Simulation summary

Cu [Fm-3m], solute Pt on the (100) surface, unreconstructed, with the step along [011], on the vicinal (9 -1 1) surface with terraces 11.4 Å wide, one Pt per 7.6 Å of step, with Pt as an adatom on the terrace by PBEsol (remark: converged only to about 0.04 eV) -> work function minus that of the bare surface 0.05 eV